Simulation summary

GGA-PBEsol run on Bi1 Cs1 S1 Se1 (R3m, rhombohedral), ε_biax = -1.6% in the (0001) plane (remark: doubtful) finished: hole conductivity effective mass (directional harmonic mean) = 0.650 m0
LDA run on C3H6N8 (P-1, triclinic), pressurized to 4 GPa finished: hole conductivity effective mass (directional harmonic mean) = 2.785 m0